a-InGaZnO4 cooled at a rate of 3 × 10¹² K/s, Zn atom (bonded to 4 O; 3.96 Å from the defect) at an O vacancy (charge +2; the missing O was bonded to 1 In, 1 Ga and 2 Zn; nearest metals Zn at 1.8 Å, Zn at 1.8 Å, Ga at 2.7 Å, In at 3.0 Å and Zn at 3.0 Å) / HSE06 on r²SCAN geometries (remark: such values missed their lab check; a learned potential made the glass; includes a lasting rearrangement of the glass) / ⁶⁷Zn quadrupole coupling C_Q (eQV_zz/h): 22.9 MHz